Calculated properties

BeZnCuGaSe4 [I-4] / AM05 / theoretical band gap E_g: 1.18 eV
K2AgVCl6 (10-10) surface [P-3m1], d_slab = 17.8 Å / HSE06 / theoretical band gap E_g: 2.67 eV
Y2Au2Sn [P4_2/mnm] / HSE06 / theoretical band gap E_g: 0.00 eV
Zr2Sn3Se10 [C2/m], 2D sheet, number of layers: 1 / LDA (VWN) / theoretical band gap E_g: 0.55 eV
Sc2CoGa (110) surface [Fm-3m], d_slab = 6.8 Å / HSE06 (remark: not the ground state) / theoretical band gap E_g: 0.00 eV
NbNi2 [Cmcm] / WC / theoretical band gap E_g: 0.00 eV
PdAu2Sn6 (100) surface [C2/m], d_slab = 5.0 Å / HSE06 / theoretical band gap E_g: 0.00 eV
UCuGa [P63/mmc], (10-10) surface, 11.9 Å film / PBEsol / theoretical band gap E_g: 0.00 eV